InGaZnO₄ (amorphous), O atom (neighbours Ga at 1.85 Å (which has 4 O), Zn at 1.87 Å (3 O), In at 2.27 Å (6 O), In at 2.39 Å (6 O); 3.02 Å from the defect) at an O vacancy (charge 0; the missing O was bonded to 2 Ga and 1 Zn; nearest metals Ga at 1.6 Å, Ga at 1.6 Å, Zn at 2.0 Å, Zn at 3.8 Å and In at 3.8 Å) / LAK ΔSCF on r²SCAN geometries (remark: not checked against measurements; a learned potential made the glass) / oxygen 1s core-level binding energy minus its mean value in the film without defects: 0.38 eV
monolayer InSe on a polar monolayer of α-In2Se3-type Ga2Te3, 1×1 on 1×1 cells, the polar layer strained to fit, the polar layer's dipole towards InSe, which lies on its fourfold side / HSE06-D3(BJ) on r²SCAN+rVV10 geometries (remark: not checked against measurements) / electrostatic potential jump across the slab, top minus bottom vacuum: 0.898 V
Si-doped monoclinic HfO₂ (P21/c) with 3.12% of cation sites substituted, no applied stress, one SQS realization with cell contents Hf₃₁SiO₆₄ / r²SCAN+rVV10 / mass density: 10.001 g/cm^3 / effective frequency of the polar phonons: 347 cm⁻¹
Rh (Fm-3m), I migration by the interstitial mechanism, on the way I takes a site of Rh and pushes that atom out, under 1 bar of I2, as if the solution stayed dilute and no compound formed / r²SCAN + harmonic transition-state theory (remark: not checked against measurements; the small cell strains the interstitial, raising its energy; the small cell strains the saddle, raising its energy; one saddle of the network is mostly a move of host atoms, with an assumed prefactor; the barrier differs much at the rougher settings that chose the path) / log₁₀ of the permeability Φ (atoms m⁻¹ s⁻¹) at 100 °C: -107.2 / log₁₀ of the permeability Φ (atoms m⁻¹ s⁻¹) at 400 °C: -51.4 / log₁₀ of the permeability Φ (atoms m⁻¹ s⁻¹) at 800 °C: -25.5
amorphous In-Ga-Zn oxide (In:Ga:Zn = 2:2:1), O atom (of a hydroxyl; neighbours Ga at 1.86 Å (which has 4 O), Ga at 1.92 Å (6 O); H at 0.996 Å; 1.0 Å from the defect) at interstitial H (charge +1; as a hydroxyl; nearest metals Ga at 2.3 Å, Ga at 2.4 Å, Ga at 2.6 Å, Zn at 2.7 Å and In at 2.7 Å) / r²SCAN (remark: not checked against measurements; a learned potential made the glass; without the cell's charged background, about 0.2 eV higher per unit of positive charge; with the core hole its sign may differ) / initial-state O 1s core-level shift (CLS) from the mean O binding energy in the defect-free film: 0.83 eV / ΔEB(O 1s, initial state) with respect to the same site in the defect-free cell: 0.69 eV
trivalent silicon defect bonded to three oxygen atoms near the interface of SiO₂ on the polar faces of 4H-SiC, 4.6 Å into the amorphous SiO2 from interface 1, the Si face, (0001), of 4H-SiC against SiO2, total charge 0, reaction: Si• + H2O → Si-OH + H / HSE06 + transition-state theory with a kT/h prefactor (remark: one path at one site in one model; a higher saddle may be missing; not checked against measurements) / base-10 logarithm of the zero-point-corrected forward rate in s⁻¹ at 125 °C: 4.6 / base-10 logarithm of the zero-point-corrected forward rate in s⁻¹ at 400 °C: 8.3 / common logarithm of the zero-point-corrected back-reaction rate in s⁻¹ at 125 °C: -4.6 / common logarithm of the zero-point-corrected back-reaction rate in s⁻¹ at 400 °C: 2.8
α-cristobalite SiO₂(101) surface with 4.9 single silanol groups per nm², band of the Si-O stretch of O bonded to Hf and Si (mixed with the Hf-O stretch of O bonded to Hf and Si; one mode per cell) at the reacting site before the step O-HfCl3* + H2O → O-HfCl2(OH)* + HCl (earlier: HfCl4 binds at O-H and loses Cl as HCl), A_cell = 1.6 nm² / r²SCAN+rVV10 (remark: not checked against measurements) / out-of-plane IR intensity per cell: 330 km/mol
bare Pt(111), one impact of a neutral 6.8 eV Xe atom, incident at 45° from the normal, on a line that passes 1.71 Å from Pt at the top and 0.47 Å from Pt at the top, slab at 0 K, at the moment of the greatest force on the projectile / r²SCAN (remark: not checked against measurements; one trajectory, not a mean) / E_pot − E_pot(slab at rest, projectile at ∞): 2.17 eV
e + BCl₂(OH₂) → Cl + BCl(OH₂)+ + 2e (dissociative ionization, gas phase) / r²SCAN-D4//ωB97X-D3(BJ) (remark: not checked against measurements) / Eth (thermochemical, 0 K): 11.06 eV
a free-standing (001) film of 6 cation layers cut from polar orthorhombic (Pca21) HfO2, polar axis c, with 3 H2O taken up on each face per 26 Å² cell, faces named by its polarization as cut / r²SCAN+rVV10 (remark: not checked against measurements; the film left that phase as it relaxed, and what it became depends on the search) / average bond distance in metal layer 1 counting from the positively polarised surface: 2.119 Å / average bond distance in metal layer 2 counting from the positively polarised surface: 2.111 Å / average bond distance in metal layer 3 counting from the positively polarised surface: 2.111 Å / average bond distance in metal layer 4 counting from the positively polarised surface: 2.110 Å / average bond distance in metal layer 5 counting from the positively polarised surface: 2.112 Å / average bond distance in metal layer 6 counting from the positively polarised surface: 2.119 Å
NH₃-assisted hydrolysis of the Si–O bond in the SiO₂ cluster model Si(OH)₂F-OSi(OH)₃ in aqueous solution, plus 3 explicit H2O, etchant conc. 1 M, proceeding associatively / LC-ωPBE-D3(BJ)/SMD//B3LYP-D4 (remark: this method missed its lab check) / relative free energy of the product complex (PC) at 25 °C, with the sum of the isolated reactants set to zero: 17.7 kJ/mol
Al(iPr-amd)Cl2 adsorbed on Al-terminated θ-CuAl2(001), iPr-amd: N,N'-diisopropylacetamidinate / RPBE//rev-vdW-DF2 (remark: the same calculation in rev-vdW-DF2 missed its lab check) / adsorption energy (negative values indicate binding): 1.07 eV / formation energy relative to Al(s), CH₄(g), NH₃(g), HCl(g) and H₂(g): 6.03 eV